Computed values

Cd₂Nb (Fddd), in the Mg₂Nb lattice / DFT (PBEsol) / mean nearest-neighbour (NN) spacing 2.789 Å / mean distance between the cadmium site and the 13 closest atoms 3.201 Å
InN₄Y₃ (R3̄m), under biaxial strain of +2.4% in the (0001) plane, other dimensions fixed / DFT (PBE) / mean nearest-neighbour (NN) spacing 2.458 Å / distance from yttrium to the closest atom in its first coordination shell 2.438 Å / longest Y bond length in the first coordination shell 2.493 Å
ordered Sn₀.₂₅Ge₀.₂₅Si₀.₅O₂ (P2/m), under biaxial strain of +2.4% in the (001) plane, other dimensions fixed / DFT (PBE) / mean nearest-neighbour (NN) spacing 1.874 Å / distance from germanium to the closest atom in its first coordination shell 1.940 Å / longest Ge bond length in the first coordination shell 1.974 Å
24R-SiC (R3m), -1.5% biaxial strain in the (0001) plane, other dimensions held / DFT (PBEsol) / mean nearest-neighbour (NN) spacing 1.864 Å / distance from carbon to the closest atom in its first coordination shell 1.864 Å / longest C bond length in the first coordination shell 1.885 Å
BeNaSb (P6₃/mmc), under biaxial strain of -2.4% in the (0001) plane, other dimensions fixed / DFT (PBEsol) / mean nearest-neighbour (NN) spacing 2.646 Å / distance from sodium to the closest atom in its first coordination shell 3.271 Å / longest Na bond length in the first coordination shell 3.271 Å
Ca2SSe (P3m1), on the lattice of Cd2SSe / DFT (PBE) / mean nearest-neighbour (NN) spacing 2.606 Å / mean distance between the calcium site and the 4 closest atoms 2.629 Å
Li8HfO6 (R-3), +2% biaxial strain in the (0001) plane, other dimensions held / DFT (PBE) / mean nearest-neighbour (NN) spacing 1.976 Å / distance from oxygen to the closest atom in its first coordination shell 1.935 Å / longest O bond length in the first coordination shell 2.149 Å
ordered Ga₀.₅In₀.₅As₀.₂₅Sb₀.₇₅ (Pm), under biaxial strain of -3% in the (100) plane, other dimensions fixed / DFT (r2SCAN) / mean nearest-neighbour (NN) spacing 2.561 Å / distance from indium to the closest atom in its first coordination shell 2.604 Å / longest In bond length in the first coordination shell 2.784 Å